DFT results

Crystal & Space group & Theory & Remark & Mean electron effective mass [electron masses] \\
\hline
Mg$_2$LuNbO$_6$ & No. 146 & r2SCAN meta-GGA & doubtful & 2.29 \\